Simulation summary

derived from the RPA on formation and cohesion (on PBEsol's orbitals) gives lithium nickel germanide (Li₂NiGe) (space group R3̄m, #166) a formation energy per lithium atom in the random phase approximation of -0.74 eV.
derived from the RPA on formation and cohesion (on PBEsol's orbitals) predicts that intermetallic LiNiIn₂ (space group Fm3̄m, #225) has a formation energy per lithium atom in the random phase approximation of -1.11 eV.
derived from the RPA on formation and cohesion (on r2SCAN's orbitals) gives lithium tin silicide (Li₈SnSi) (space group P4/m, #83) a formation energy per lithium atom in the random phase approximation of -0.39 eV.
derived from the RPA on formation and cohesion (on PBEsol's orbitals) gives lithium copper germanide (LiCuGe) (space group Cmcm, #63) a formation energy per lithium atom in the random phase approximation of -0.66 eV.